Crystal  System  Functional  Remark  Result
amorphous Ga-Zn oxide (Ga:Zn = 5:1)  Ga atom (bonded to 4 O at 1.85 to 1.89 Å), defect-free, quenched sample 1  r²SCAN with semicore states  such values missed their lab check; a learned potential made the glass  ⁷¹Ga quadrupole coupling C_Q (eQV_zz/h) -15.5 MHz
C at the coincidence boundary between Rh (111) and Ti (0001)  1 solute per 1.00 nm², 16:13 surface unit cell match, twist angle 13.9°, Ti strain 1.6% and 1.6%  r2SCAN  this method missed its lab check; an idealized interface, with no sites tried inside the Ti; a lower structure may exist; the conductor would break within itself first  Rice-Wang change in work of separation per solute atom, solute on the Rh fracture surface (negative if embrittling) -0.15 eV; change in ideal work of separation per area, solute remaining on the Rh surface -0.02 J/m2